First-principles data

LAK on r2SCAN geometries predicts that an O atom (bonded to 1 In, 2 Ga and 1 Zn; 2.70 Å from the defect) at an O vacancy (charge 0; the missing O was bonded to 1 In and 2 Ga; nearest metals Ga at 1.6 Å, Ga at 1.8 Å, In at 2.5 Å, Ga at 3.0 Å and Zn at 3.2 Å) in amorphous 1:3:2 indium-gallium-zinc oxide (remark: such values missed their lab check; a learned potential made the glass) has an electric quadrupole coupling constant C_Q of the O-17 nucleus of -2.73 MHz.
r2SCAN predicts that an O atom (bonded to 3 In; 2.74 Å from the defect) at an O vacancy holding one H (charge -1; as H on metal; the missing O was bonded to 4 In; nearest metals In at 2.0 Å, In at 2.0 Å, In at 2.5 Å, In at 2.5 Å and Zn at 3.4 Å) in amorphous 10:1:1 indium-gallium-zinc oxide (remark: such values missed their lab check; a learned potential made the glass; it may ionize in a larger cell; metals trap two of the electrons, and in HSE06 such forms are almost never as stable as charge +1) has an electric quadrupole coupling constant C_Q of the O-17 nucleus of 4.89 MHz and an asymmetry parameter η of the electric field gradient tensor of 0.67.
LAK on r2SCAN geometries predicts that an O atom (bonded to 3 Ga; 2.38 Å from the defect) at interstitial H (charge -1; as H on metal; nearest metals Ga at 1.5 Å, Ga at 2.2 Å, Ga at 2.7 Å, Ga at 2.8 Å and Ga at 2.9 Å) in amorphous form of Ga2O3 (remark: such values missed their lab check; a learned potential made the glass; usually not the lowest form at this charge) has an electric quadrupole coupling constant C_Q of the O-17 nucleus of 6.08 MHz.
r2SCAN gives an O atom (bonded to 2 In, 1 Ga and 1 Zn; to 1 In, 1 Ga and 1 Zn without the defect; 3.78 Å from the defect) at an O vacancy holding one H (charge -1; as H on metal; the missing O was bonded to 1 In and 2 Ga; nearest metals In at 1.7 Å, Ga at 1.9 Å, Ga at 1.9 Å, Ga at 3.2 Å and Ga at 3.6 Å) in amorphous 1:4:1 indium-gallium-zinc oxide (remark: such values missed their lab check; a learned potential made the glass; metals trap two of the electrons, and in HSE06 such forms are almost never as stable as charge +1) an electric quadrupole coupling constant C_Q of the O-17 nucleus of -3.02 MHz and an asymmetry parameter η of the electric field gradient tensor of 0.65.
LAK on r2SCAN geometries predicts that an O atom (bonded to 1 Ga and 2 Zn; 3.85 Å from the defect) at an O vacancy (charge 0; the missing O was bonded to 2 Ga and 1 Zn; nearest metals Ga at 1.4 Å, Zn at 1.9 Å, Ga at 2.0 Å, Ga at 3.3 Å and Ga at 3.4 Å) in amorphous oxide of Ga and Zn in the atomic ratio 1:1 (remark: such values missed their lab check; a learned potential made the glass) has an electric quadrupole coupling constant C_Q of the O-17 nucleus of 4.68 MHz.
LAK on r2SCAN geometries predicts that an O atom (bonded to 4 In; 3.31 Å from the defect) at an O vacancy holding two H (charge +2; as one H on metal and a hydroxyl; the missing O was bonded to 3 In; nearest metals In at 2.0 Å, In at 2.1 Å, In at 2.3 Å, Zn at 3.4 Å and In at 3.6 Å) in amorphous oxide of In and Zn in the atomic ratio 5:1 (remark: such values missed their lab check; a learned potential made the glass) has an electric quadrupole coupling constant C_Q of the O-17 nucleus of 2.89 MHz.
r2SCAN gives an O atom (bonded to 3 Ga; 2.57 Å from the defect) at two interstitial H from a split H2 (charge 0; as one H on metal and a hydroxyl; the metals nearest to either H are Ga at 1.6 Å, Ga at 2.4 Å, Ga at 2.5 Å, Zn at 2.8 Å and Ga at 3.0 Å) in amorphous oxide of Ga and Zn in the atomic ratio 5:1 (remark: such values missed their lab check; a learned potential made the glass) an electric quadrupole coupling constant C_Q of the O-17 nucleus of 4.26 MHz and an asymmetry parameter η of the electric field gradient tensor of 0.78.
HSE06 on r2SCAN geometries predicts that an O atom (bonded to 3 Ga; 3.08 Å from the defect) at an O vacancy (charge 0; the missing O was bonded to 3 Ga; nearest metals Ga at 1.4 Å, Ga at 1.7 Å, Ga at 2.1 Å, Ga at 3.1 Å and Ga at 3.6 Å) in amorphous oxide of In and Ga in the atomic ratio 1:5 (remark: such values missed their lab check; a learned potential made the glass) has an electric quadrupole coupling constant C_Q of the O-17 nucleus of 5.84 MHz.
HSE06 on r2SCAN geometries gives an O atom (bonded to 4 In at 2.16 to 2.24 Å) in amorphous form of In2O3 (no defects, quench #5) (remark: such values missed their lab check; a learned potential made the glass) an electric quadrupole coupling constant C_Q of the O-17 nucleus of 2.21 MHz.
r2SCAN predicts that an O atom (bonded to 2 In, 1 Ga and 1 Zn at 1.96 to 2.32 Å) in amorphous 3:2:1 indium-gallium-zinc oxide (no defects, quench #8) (remark: such values missed their lab check; a learned potential made the glass) has an electric quadrupole coupling constant C_Q of the O-17 nucleus of -2.57 MHz and an asymmetry parameter η of the electric field gradient tensor of 0.42.
LAK on r2SCAN geometries gives an O atom (bonded to 1 Ga and 2 Zn; to 2 Ga and 2 Zn without the defect; 3.55 Å from the defect) at interstitial H (charge -1; as a hydroxyl; nearest metals Zn at 2.3 Å, Ga at 2.4 Å, Zn at 2.9 Å, Ga at 2.9 Å and Ga at 3.1 Å) in amorphous oxide of Ga and Zn in the atomic ratio 2:1 (remark: such values missed their lab check; a learned potential made the glass; metals trap two of the electrons; includes a lasting rearrangement of the glass) an electric quadrupole coupling constant C_Q of the O-17 nucleus of -3.91 MHz.
r2SCAN gives an O atom (bonded to 1 Ga and 2 Zn; 2.98 Å from the defect) at an O vacancy (charge +2; the missing O was bonded to 1 In, 1 Ga and 1 Zn; nearest metals Ga at 2.4 Å, In at 2.5 Å, Zn at 2.6 Å, Ga at 2.8 Å and Zn at 3.3 Å) in low-density a-InGaZnO4 model with ρ = 5.24 g·cm⁻³ (remark: such values missed their lab check; a learned potential made the glass; the sign means little, as η is near 1) an electric quadrupole coupling constant C_Q of the O-17 nucleus of 3.65 MHz and an asymmetry parameter η of the electric field gradient tensor of 0.99.
r2SCAN gives an O atom (bonded to 3 In; 3.45 Å from the defect) at interstitial H (charge +1; as a hydroxyl; nearest metals Zn at 2.6 Å, In at 2.7 Å, In at 3.0 Å, In at 3.0 Å and In at 3.0 Å) in amorphous 2:1:1 indium-gallium-zinc oxide (remark: such values missed their lab check; a learned potential made the glass; includes a lasting rearrangement of the glass) an electric quadrupole coupling constant C_Q of the O-17 nucleus of 4.94 MHz and an asymmetry parameter η of the electric field gradient tensor of 0.62.
HSE06 on r2SCAN geometries predicts that an O atom (bonded to 3 In and 1 Zn; 2.69 Å from the defect) at interstitial H (charge -1; as H on metal; nearest metals Zn at 1.7 Å, Zn at 1.9 Å, In at 2.3 Å, Zn at 2.5 Å and Zn at 3.1 Å) in amorphous 5:1:6 indium-gallium-zinc oxide (remark: such values missed their lab check; a learned potential made the glass; usually not the lowest form at this charge; includes a lasting rearrangement of the glass; the sign means little, as η is near 1) has an electric quadrupole coupling constant C_Q of the O-17 nucleus of 2.84 MHz.
HSE06 on r2SCAN geometries gives an O atom (bonded to 2 In and 1 Ga; 3.43 Å from the defect) at interstitial H (charge +1; as a hydroxyl; nearest metals In at 2.5 Å, In at 2.6 Å, Ga at 2.6 Å, In at 3.0 Å and In at 3.3 Å) in amorphous oxide of In and Ga in the atomic ratio 2:1 (remark: such values missed their lab check; a learned potential made the glass) an electric quadrupole coupling constant C_Q of the O-17 nucleus of 5.70 MHz.
LAK on r2SCAN geometries gives an O atom (bonded to 3 In and 1 Zn; 3.75 Å from the defect) at an O vacancy with one H 2.8 Å away (charge -1; as H on metal; the missing O was bonded to 3 In; the metals nearest to the vacant site are In at 1.4 Å, Zn at 2.0 Å, Zn at 2.4 Å, In at 2.5 Å and Zn at 3.2 Å) in amorphous oxide of In and Zn in the atomic ratio 2:1 (remark: such values missed their lab check; a learned potential made the glass; the structure isn't a minimum in HSE06; it may ionize in a larger cell; metals trap two of the electrons, and in HSE06 such forms are almost never as stable as charge +1) an electric quadrupole coupling constant C_Q of the O-17 nucleus of -2.64 MHz.
LAK on r2SCAN geometries predicts that an O atom (bonded to 2 Ga and 1 Zn; 3.83 Å from the defect) at interstitial H (charge -1; as H on metal; nearest metals Zn at 1.6 Å, Zn at 1.8 Å, Zn at 2.6 Å, Ga at 2.9 Å and Ga at 3.4 Å) in amorphous 1:3:6 indium-gallium-zinc oxide (remark: such values missed their lab check; a learned potential made the glass; usually not the lowest form at this charge; includes a lasting rearrangement of the glass) has an electric quadrupole coupling constant C_Q of the O-17 nucleus of 5.61 MHz.
r2SCAN predicts that an O atom (bonded to 1 In, 2 Ga and 1 Zn at 1.88 to 2.32 Å) in amorphous 2:3:1 indium-gallium-zinc oxide (no defects, quench #8) (remark: such values missed their lab check; a learned potential made the glass) has an electric quadrupole coupling constant C_Q of the O-17 nucleus of 2.35 MHz and an asymmetry parameter η of the electric field gradient tensor of 0.68.
LAK on r2SCAN geometries gives an O atom (bonded to 4 Zn; 2.87 Å from the defect) at interstitial H (charge -1; as H on metal; nearest metals Zn at 1.7 Å, Zn at 1.8 Å, Zn at 2.2 Å, Zn at 2.7 Å and Zn at 2.7 Å) in amorphous oxide of In and Zn in the atomic ratio 1:5 (remark: such values missed their lab check; a learned potential made the glass; usually not the lowest form at this charge) an electric quadrupole coupling constant C_Q of the O-17 nucleus of 2.16 MHz.
r2SCAN predicts that an O atom (bonded to 1 Ga and 3 Zn at 1.87 to 2.27 Å) in amorphous oxide of Ga and Zn in the atomic ratio 1:5 (no defects, quench #5) (remark: such values missed their lab check; a learned potential made the glass) has an electric quadrupole coupling constant C_Q of the O-17 nucleus of -3.31 MHz and an asymmetry parameter η of the electric field gradient tensor of 0.79.
HSE06 on r2SCAN geometries gives an O atom (bonded to 3 In and 1 Zn; 2.81 Å from the defect) at an O vacancy (charge +2; the missing O was bonded to 2 In and 2 Zn; nearest metals Zn at 2.3 Å, In at 2.3 Å, In at 2.4 Å, Zn at 2.9 Å and Zn at 3.2 Å) in amorphous 1:1:2 indium-gallium-zinc oxide (remark: such values missed their lab check; a learned potential made the glass; includes a lasting rearrangement of the glass) an electric quadrupole coupling constant C_Q of the O-17 nucleus of 1.94 MHz.
LAK on r2SCAN geometries gives an O atom (neighbours Zn at 1.92 Å (which has 4 O), Zn at 1.93 Å (4 O), Zn at 2.02 Å (3 O), Zn at 2.06 Å (5 O); 3.53 Å from the defect) at an O vacancy (charge 0; the missing O was bonded to 1 Ga and 3 Zn; nearest metals Zn at 1.7 Å, Zn at 1.8 Å, Zn at 1.9 Å, Ga at 3.0 Å and Zn at 3.2 Å) in amorphous Ga-Zn oxide (Ga:Zn = 1:2) (remark: such values missed their lab check; a learned potential made the glass; includes a lasting rearrangement of the glass) an electric quadrupole coupling constant C_Q of the O-17 nucleus of -1.68 MHz and an asymmetry parameter η of the electric field gradient tensor of 0.65.
HSE06 on r2SCAN geometries gives an O atom (bonded to 2 In and 2 Zn; 2.82 Å from the defect) at an O vacancy holding one H (charge -1; as H on metal; the missing O was bonded to 2 In and 2 Zn; nearest metals Zn at 1.7 Å, Zn at 2.0 Å, In at 2.3 Å, In at 2.4 Å and Ga at 3.5 Å) in amorphous 5:1:3 indium-gallium-zinc oxide (remark: such values missed their lab check; a learned potential made the glass; it may ionize in a larger cell; metals trap two of the electrons, and in HSE06 such forms are almost never as stable as charge +1) an electric quadrupole coupling constant C_Q of the O-17 nucleus of 2.99 MHz.
LAK on r2SCAN geometries predicts that an O atom (bonded to 2 Ga; 3.26 Å from the defect) at an O vacancy holding two H (charge +2; as one H on metal and a hydroxyl; the missing O was bonded to 3 Ga; nearest metals Ga at 1.8 Å, Ga at 2.3 Å, Ga at 2.7 Å, Ga at 3.0 Å and Ga at 3.0 Å) in amorphous oxide of In and Ga in the atomic ratio 1:2 (remark: such values missed their lab check; a learned potential made the glass) has an electric quadrupole coupling constant C_Q of the O-17 nucleus of -6.26 MHz.